Simulation summary

Calculations on AuCs2Cl (Cmcm, orthorhombic) with hybrid DFT (HSE06) yield a calculated energy gap of 1.04 eV.